## clean tungsten (110) surface, reaction [C7H5O2]* + HfCl4 → Cl* + [C7H5O2]HfCl3* at a full inhibitor layer of benzoic acid (bound by PhCOOH → C7H5O2* + ½ H2; 2.0 per nm²), 1.48 nm² cell
r2SCAN+rVV10 results
remark: not checked against measurements; a higher saddle may lie on the way; from a constrained structure, not a true saddle; the constraint may raise the top
transition-state energy (relative to the separated reactants): -0.28 eV
activation barrier (from the adsorbed state): 0.55 eV

## clean copper (111) surface, reaction Ru(dmpd)2 → C14H21Ru* + H* (by C-H scission; Ru(dmpd)2 = bis(2,4-dimethylpentadienyl)ruthenium) at a full inhibitor layer of butanethiol (bound by BuSH → C4H9S* + ½ H2; 6.1 per nm²), 1.48 nm² cell
rev-vdW-DF2//r2SCAN+rVV10 results
remark: not checked against measurements; a surface atom is drawn up, over an unknown barrier; from a constrained structure, not a true saddle
transition-state energy (relative to the separated reactants): 4.64 eV
activation barrier (from the adsorbed state): 5.02 eV
shift of the transition-state energy by the inhibitor (inhibited less uninhibited surface, each at its best site): 4.22 eV

## amorphous HfO2 with 6.7 OH per nm², reaction O-H* + Y(MeCp)3 → O-Y(MeCp)2* + MeCpH (Y(MeCp)3 = tris(methylcyclopentadienyl)yttrium) at a full inhibitor layer of aniline (bound by aniline + OH* → C6H6N* + H2O; 4.2 per nm²), 1.19 nm² cell
ωB97M-V//r2SCAN+rVV10 results
remark: not checked against measurements; a surface atom is drawn up, over an unknown barrier; from a constrained structure, not a true saddle; one patch of a glass that a learned potential made
transition-state energy (relative to the separated reactants): 2.65 eV
activation barrier (from the adsorbed state): 3.67 eV
shift of the transition-state energy by the inhibitor (inhibited less uninhibited surface, each at its best site): 3.40 eV

## bare amorphous Al2O3, reaction [C6H6N]* + HfCl4 → Cl* + [C6H6N]HfCl3 at a full inhibitor layer of aniline (bound by aniline → C6H6N* + H*; 2.7 per nm²), 1.11 nm² cell
optB88-vdW//r2SCAN+rVV10 results
remark: not checked against measurements; from a constrained structure, not a true saddle; one patch of a glass that a learned potential made; the products lie above the transition state
transition-state energy (relative to the separated reactants): -0.69 eV

## amorphous WO3 with an OH density of 4.1 nm⁻², as a model of native W oxide, reaction O-H* + MoO2Cl2 → O-MoO2Cl* + HCl at a full inhibitor layer of butylphosphonic acid (bound by BuPO3H2 + OH* → PC4H10O3* + H2O; 1.4 per nm²), 1.46 nm² cell
r2SCAN+rVV10 results
remark: not checked against measurements; an unconfirmed saddle; one patch of a glass that a learned potential made
transition-state energy (relative to the separated reactants): -0.36 eV
activation barrier (from the adsorbed state): 0.47 eV
shift of the transition-state energy by the inhibitor (inhibited less uninhibited surface, each at its best site): -0.06 eV

## amorphous SiO2 with 4.1 OH per nm², reaction O-H* + SiH2I2 → O-SiH2I* + HI at a full inhibitor layer of (dimethylamino)trimethylsilane (bound by SiMe3(NMe2) + H* → SiC3H9* + C2H7N; 2.8 per nm²), less one molecule per cell,, 1.45 nm² cell
optB88-vdW//r2SCAN+rVV10 results
remark: not checked against measurements; from a constrained structure, not a true saddle; one patch of a glass that a learned potential made; the slab has a lower form
transition-state energy (relative to the separated reactants): 0.27 eV
activation barrier (from the adsorbed state): 0.95 eV
shift of the transition-state energy by the inhibitor (inhibited less uninhibited surface, each at its best site): 0.13 eV

## clean ruthenium (0001) surface, reaction Ru(EtCp)2 → C14H17Ru* + H* (by C-H scission; Ru(EtCp)2 = bis(ethylcyclopentadienyl)ruthenium) at a full inhibitor layer of 1-octanethiol (bound by OctSH → C8H17S* + ½ H2; 5.7 per nm²), less one molecule per cell,, 1.57 nm² cell
r2SCAN+rVV10 results
remark: not checked against measurements; an unconfirmed saddle; the reference layer relaxed to a lower form
transition-state energy (relative to the separated reactants): 1.17 eV
activation barrier (from the adsorbed state): 1.72 eV
shift of the transition-state energy by the inhibitor (inhibited less uninhibited surface, each at its best site): 3.46 eV

## clean TiN (100) facet, reaction [C3H4F3S]* + MoCl5 → Cl* + [C3H4F3S]MoCl4 at a full inhibitor layer of CF3C2H4SH (bound by CF3C2H4SH → C3H4SF3* + ½ H2; 5.6 per nm²), less one molecule per cell,, 1.78 nm² cell
rev-vdW-DF2//r2SCAN+rVV10 results
remark: not checked against measurements; from a constrained structure, not a true saddle; the top may be a constrained point on the way into the layer
transition-state energy (relative to the separated reactants): 1.02 eV

## amorphous Si3N4 with 4.3 NH2 and 4.3 NH per 100 Å² of surface, reaction [C2H4S2]H* + Hf(NMe2)4 → [C2H4S2]Hf(NMe2)3* + HNMe2 (Hf(NMe2)4 = tetrakis(dimethylamido)hafnium) at a full inhibitor layer of 1,2-ethanedithiol (bound by ethanedithiol + NH2* → C2H5S2* + NH3; 3.4 per nm²), 1.16 nm² cell
HSE06-D3(BJ)//r2SCAN+rVV10 results
remark: not checked against measurements; its edge-sharing tetrahedra may be unusually reactive; one patch of a glass that a learned potential made; the reference layer relaxed to a lower form; the slab has a lower form; the top may be a constrained point on the way into the layer
transition-state energy (relative to the separated reactants): -0.64 eV
activation barrier (from the adsorbed state): 0.20 eV

## Mo(110)-(2×1)-O (0.5 ML, threefold hollow sites), reaction Ru(tmm)(CO)3 → RuC6H6O2* + CO* (Ru(tmm)(CO)3 = tricarbonyl(trimethylenemethane)ruthenium) at a full inhibitor layer of aniline (bound by aniline → C6H6N* + ½ H2; 3.9 per nm²), 1.82 nm² cell
optB88-vdW//r2SCAN+rVV10 results
remark: not checked against measurements; a higher saddle may lie on the way; from a constrained structure, not a true saddle; the inhibitors move aside, over an unknown barrier
transition-state energy (relative to the separated reactants): 2.70 eV
activation barrier (from the adsorbed state): 3.28 eV
shift of the transition-state energy by the inhibitor (inhibited less uninhibited surface, each at its best site): 3.11 eV

## wurtzite CoO(0001) with 5.7 bridging OH per nm² (a model of cobalt's native oxide), reaction C3H9Si* + H2O → C3H10OSi + H* at a full inhibitor layer of (dimethylamino)trimethylsilane (bound by SiMe3(NMe2) + H* → SiC3H9* + C2H7N; 2.8 per nm²), 1.40 nm² cell
r2SCAN+rVV10 results
remark: this method missed its lab check on layers' densities and losses; a higher saddle may lie on the way; a lower path may exist; the saddle covers only part of the step
transition-state energy (relative to the separated reactants): 0.81 eV

## Si0.5Ge0.5(100) surface with each dimer's Si bearing OH and its Ge bearing H, on alternate sides of the dimer row, reaction O-[C3H9Si]* + Ru(EtCp)2 → O-Ru(EtCp)* + [C3H9Si]EtCp (Ru(EtCp)2 = bis(ethylcyclopentadienyl)ruthenium) at a full inhibitor layer of (dimethylamino)trimethylsilane (bound by SiMe3(NMe2) + H* → SiC3H9* + C2H7N; 3.3 per nm²), less one molecule per cell,, 1.22 nm² cell
HSE06-D3(BJ)//r2SCAN+rVV10 results
remark: not checked against measurements; from a constrained structure, not a true saddle; one random arrangement of the alloy
transition-state energy (relative to the separated reactants): 4.57 eV
activation barrier (from the adsorbed state): 5.56 eV

## bare c-TaN(100) (distorted), reaction MoO2(acac)2 → C10H13MoO6* + H* (by C-H scission, on the surface's metal atoms; MoO2(acac)2 = bis(acetylacetonato)dioxomolybdenum), 1.54 nm² cell
rev-vdW-DF2//r2SCAN+rVV10 results
remark: r2SCAN+rVV10 missed its lab check on barriers; a structure isn't fully relaxed; crowded by its periodic images; its electronic state is in doubt; other bonds change too; the ideal slab's distortion is peculiar to this cell
transition-state energy (relative to the separated reactants): -6.61 eV

## clean rhodium (111) surface, reaction [C6H6N]* + HfCl4 → Cl* + [C6H6N]HfCl3 at a full inhibitor layer of aniline (bound by aniline → C6H6N* + ½ H2; 3.0 per nm²), 0.99 nm² cell
r2SCAN+rVV10 results
remark: not checked against measurements; from a constrained structure, not a true saddle; r2SCAN+rVV10's magnetism here may be an artefact
transition-state energy (relative to the separated reactants): -0.87 eV
activation barrier (from the adsorbed state): 0.19 eV